compound & space group & theory & calculated smallest direct gap [eV] \\
\hline
AlInO3 & R3c, no. 161 & HSE06@PBE & 4.031 \\